formula & space group & system & method & remark & result \\
\hline
fluorinated (0001) face of wurtzite-phase ZnO carrying 5.6 bridging fluorine atoms per square nanometer, after adsorbing 0.9 molecules of HF per square nanometer & - & reaction HF(g) → HF(surface, split or whole), surface unit cell of 1.08 nm² & rev-vdW-DF2//r²SCAN+rVV10 & not checked against measurements; a rebuilt layer, which a real surface needn't reach; the polar slab has an unscreened field & average reaction energy from zero to this coverage -1.50 eV \\
CH₃CO* on Co(0001) & - & - & rev-vdW-DF2 & - & closest C(ads)–Co(surf) contact 1.87 angstrom; closest O(ads)–Co(surf) contact 2.00 angstrom; adsorbate C–H bond length 1.10 angstrom; r(C–C) within the adsorbate 1.50 angstrom; adsorbate C–O bond length 1.32 angstrom \\
oxygen vacancy (V_O) close to the interface between amorphous Al₂O₃ and amorphous InGaZnO₄ & - & 1.2 Å into the amorphous Al2O3 from interface 1, total charge +2, reaction: H in the O vacancy + H on a nearby anion → the vacancy + H2 & HSE06 + transition-state theory with a kT/h prefactor & one path at one site in one model; may include a change elsewhere in the stack; not checked against measurements & log10 k_f (k_f in s⁻¹, ZPE-corrected) at 125 °C -0.2; log10 k_f (k_f in s⁻¹, ZPE-corrected) at 400 °C 5.4 \\
Ni₂B & #140 & - & r²SCAN + Boltzmann transport & this method missed its lab check & a-axis phonon-limited resistivity at 373 K 12.7 micro-ohm cm; electron-phonon resistivity at 373 K along [001] 8.11 micro-ohm cm; ρ_ph,avg at 373 K (average over directions) 10.7 micro-ohm cm \\
Ga-site Si with added H close to the a-HfO₂/a-InGaZnO₄ interface & - & within non-crystalline InGaZnO₄, 2.8 Å from interface no. 1 & HSE06 & one site in one model; includes a wider rearrangement of the stack; not checked against measurements & hydrogen binding energy (positive when bound, relative to the free atom) for E_F at the top of the valence band of amorphous InGaZnO₄ 5.58 eV; E_b(H) at E_F = midgap of a-InGaZnO₄ (vs. free H atom, E_b > 0 means bound) 4.27 eV; binding energy E_b referenced to an isolated H atom, positive for a bound state, for the Fermi level at the conduction band minimum of amorphous InGaZnO₄ 2.96 eV \\
(0001) face of 4H-SiC with each surface silicon capped by a single hydrogen atom & - & gain peak (mostly the Si-H stretch of SiH bonded to three C) in the infrared difference spectrum (after less before, reacting groups only, field normal to the surface, 20 cm-1 line width) of the step Si-H* + SiMe3(NMe2) → Si-SiMe3* + HNMe2, 1.0 nm² supercell & r²SCAN+rVV10 & not checked against measurements; the product may have lower forms & increase in I_IR per cell, reported as one line of the same peak amplitude 15 km/mol \\
TiN(111)/t-Hf₀.₅Zr₀.₅O₂(100)/TiN(111) capacitor (P42/nmc film, Ti-terminated electrodes) under short-circuit boundary conditions & - & 8 cation planes thick, ordered alloy, clamped to the polar phase's lattice, pseudocubic indices, fourfold axis in the plane along the polar phase's long axis, rock-salt TiN strained to fit the film, abrupt single-domain model, at the wider of its two interfaces & r²SCAN+rVV10 & not checked against measurements & d(outermost film cations–first electrode plane) 2.64 angstrom; Δz_buckling (first electrode layer) 0.20 angstrom; areal Bader charge density of the nearer half of the electrode 5.76 e/nm²; average Bader charge per O atom in the film's outermost O layer -1.41 e; furthest extent of the film's oxygen beyond its last cation layer towards the electrode 1.52 angstrom \\
fluorine-doped silicate glass (SiOF) with 7 at% F (Si₃₆F₈O₆₈ supercell) & - & reaction Si-F + HBr → Si-Br + HF of one molecule with one Si-F bond, one 1.58 Å bond sampled as typical, leaving F initially bonded to 1 Si, attacked Si lying 1.58 Å from its F neighbour and 1.60, 1.60 and 1.63 Å from its three O neighbours & PBE0-D3(BJ) on r²SCAN+rVV10 geometries & barely checked against measurements; the glass is a bond-switching model; probably about 0.2 eV too low, to judge by coupled cluster on molecules & ΔE‡ (relative to the separated gas molecule and glass) 1.67 eV; reaction barrier measured from the molecule's most stable state beside the bond 1.78 eV \\
interstitial H in non-crystalline Ga-Zn oxide of metal ratio Ga:Zn = 1:2 & - & q = +1, hydroxyl site: O coordinated by Zn (2.00 Å), Zn (2.05 Å), Zn (2.34 Å), next O 1.87 Å away from H & r2SCAN & a learned potential made the glass; this method's wavenumbers just missed their lab check & ω(O-H), harmonic stretch 3425 cm^-1; O-H bond length 0.981 angstrom; net atomic charge of H from Bader analysis 0.60 e \\
the aqueous half-reaction [Pd(OH)3(H2O)3]⁺ + 2 e⁻ ⇌ [Pd(OH)3(H2O)]⁻ + 2 H2O & - & - & r²SCAN-D4/SMD//B3LYP-D4 with 12 explicit outer waters & the method's mean absolute error on like measurements is 0.30 V & standard electrode potential vs SHE 0.84 V \\
methylated amorphous SiO2 (a model of SiOCH), with 2.8 Si-CH3 and 1.4 OH per nm², carrying the product of O-H* + Ru(C6H6)(chd) → O-Ru(C6H6)(chd·H)* & - & reaction Ru(C6H6)(chd·H)* + H2 → RuH(C6H6)* + chd·H2, 1.45 nm² cell & ωB97M-V//r²SCAN+rVV10 & not checked against measurements; a lower path may exist; an unconfirmed saddle; one patch of a glass that a learned potential made; the saddle may be that of another motion; the slab may have a lower form & E_TS − E_IS, with the adsorbed state as initial state (IS) 1.66 eV; TS energy relative to separated reactants 1.57 eV \\
c-BN & - & arsenic-on-boron substitution (AsB), q = +2 & HSE06 (partly with r²SCAN force constants) + T-matrix & not checked against measurements; the defect's scattering is probably a little low; a weak resonance can come from the cell's size; from a small supercell, whose images affect the defect strongly & frequency of resonant phonon scattering 8.0 THz \\